| Compound | Space group | Functional | Result |
|---|---|---|---|
| Au2InGaSe4 | I-4 | r2SCAN+rVV10 | Re(ε) at 633 nm 8.7; imaginary part of the dielectric function at 633 nm 9.4 |
| Ti6Ga5Al | C2/m | r2SCAN | volume 16 Å3/atom |
| MgRh3B | Imm2 | r2SCAN | unscreened Drude plasma frequency ħω_p 4.91 eV; lowest principal unscreened plasma frequency 3.24 eV; energy of the lowest plasmon mode 15.67 eV; −Re(ε)/Im(ε) at a wavelength of 633 nm 0.28; solar absorptance αs (opaque) 34 %; luminous transmittance of a 10 nm thick film 19 % |
| D022 TaAl3 | I4/mmm | r2SCAN | ε″ (interband, 3 eV) 34; ε″ (interband, 5 eV) 13 |